Calculated properties

| formula | space group | case | experiment | functional | remark | result |
|---|---|---|---|---|---|---|
| ordered Ga₀.₈Al₀.₂P₀.₈As₀.₂ | Imm2 | +1.6% biaxial strain in (010), no Poisson relaxation | - | PBEsol | doubtful | static dielectric constant 13.2 |
| ScGa₃Al₂N₆ | P4̄m2 | - | - | PBEsol | - | elastic constant C33 253.4 GPa; elastic constant C44 85.00 GPa; Poisson's ratio (Hill average) 0.313; longitudinal speed of sound in a polycrystal 7.811 km/s; transverse speed of sound in a polycrystal 4.079 km/s; elastic Debye temperature 601.6 K |
| ordered Sc₀.₅Ga₀.₂₅Al₀.₂₅N | P4/mmm | under an applied pressure of 3 GPa | - | PBEsol | - | lowest optical phonon at the zone centre (negative if imaginary) 125.1 cm⁻¹ |
| ScCoIr2B2 | Cccm | - | - | HSE03 | - | volume 11.9 Å³/atom |
| ordered Hf₀.₅Zr₀.₅TaSi | Fmm2 | - | - | r2SCAN | - | lattice constant a 5.155 Å; lattice constant b 9.119 Å; lattice constant c 8.795 Å; density 11.05 g/cm³; mean distance to the nearest neighbour 2.664 Å |
| Mg₂PbSiAs₄ | I4̄ | - | - | CAM-B3LYP | - | calculated smallest direct gap 3.622 eV; shear modulus (Hill average) 31.96 GPa; Young's modulus (Hill average) 81.09 GPa; elastic constant C11 89.32 GPa; elastic constant C12 41.99 GPa; elastic constant C13 45.19 GPa |
| TiNbSnC | P3̄m1 | - | - | r2SCAN | - | formation energy -0.67 eV/atom |
| ordered ZrS₁.₅Se₀.₅ | C2/m | - | - | vdW-DF-C09 | doubtful | electron effective mass 0.46 m_e |
| BaAg₂P₂ | I4/mmm | with the lattice vectors of BaCu₂P₂ | - | r2SCAN | - | density of states within about 0.2 eV of the Fermi level 0.463 states/eV per atom |
| K4ZnSb2 | R-3m | - | - | rev-vdW-DF2+U | - | volume 42.2 Å³/atom |
| CoPtSi₂ | Pmn2₁ | - | - | SevenNet-l3i5 (machine-learned potential) | - | bulk modulus 166 GPa |
| Lu₆CoO₁₂ | R3̄ | - | - | optB88-vdW | - | density of states within about 0.4 eV of the Fermi level 0.616 states/eV per atom; spin polarisation near the Fermi level -44.00 %; largest spin moment on one atom 1.320 μB |
| Ti2GeO | R3m | - | - | N12 | - | volume 12.4 Å³/atom |
| YCu₄Al | F4̄3m | - | - | LDA | - | formation energy -0.30 eV/atom |
| 6H-SiC | P6₃mc | +2% (112̄0) biaxial strain | unstrained SiC (6H, P63mc): electronic permittivity 6.52, refractive index 2.7 | PBEsol | - | lowest optical phonon at the zone centre (negative if imaginary) 137.0 cm⁻¹; mean electronic relative permittivity 7.290; long-wavelength refractive index (mean over directions) 2.700 |
| SbNbO₄ | Cmc2₁ | +1.6% biaxial strain in (001), no Poisson relaxation | - | PET-MAD-S 1.6+D3(BJ) (machine-learned potential) | - | lowest optical phonon at the zone centre (negative if imaginary) 43.20 cm⁻¹ |